Compound, Case, Theory, Remark, "E_seg, energy with the dopant at the segregated site minus that with it at the film center [eV per Mg]"
"free-standing α-Al₂O₃(0001) slab (corundum, R3̄c) with 7 cation layers", "indexed on a 4.8 × 4.8 × 13.0 Å cell, 2×2 cell, bare, doped with 2 Mg for Al and 1 O vacancy per 78 Å² cell, dopants in the second cation layer", one-shot HSE06 on r2SCAN+rVV10 orbitals and geometries, the same calculation in r2SCAN+rVV10 missed its lab check, -0.089